First-principles data

Task: estimate the PBEsol result for H solute at the fcc Ir Σ5 (001) twist boundary (1.35 solute atoms per nm²) (remark: the same calculation in r2SCAN missed its lab check).
Answer: impurity segregation energy at its preferred segregation site, relative to its preferred site in bulk iridium (negative if bound) -0.63 eV